Within r²SCAN, an N vacancy in a TaN(001)-electrode stack of amorphous HfO₂ holding 4.8 more O per nm² (electrode surface layer at interface 1, local coordination 1×Hf + 5×Ta, areal concentration 8.0×10¹³ cm⁻²) (remark: one site in one model) is found to have a shortest distance across the vacancy, Ta-Ta of 2.84 Å.